First-principles data

Crystal; Symmetry; Method; Density [g/cm³]; Energy above competing phases [meV/atom]; Cohesive energy [eV/atom]
PbGdFeTiO6; Pc; r2SCAN; 7.88; 51; 5.92